1. La₅Si₄ (C2/m, #12): r²SCAN lattice constant a 11.29 Å, lattice constant b 4.580 Å, unit-cell parameter c 10.21 Å, mass per unit volume 5.498 g/cm^3, avg. NN distance rNN 2.862 Å, lattice parameter β (conventional cell) 112.6 deg [measured: La5Si4 (P41212): density 5.372 g/cm³ (X-ray)]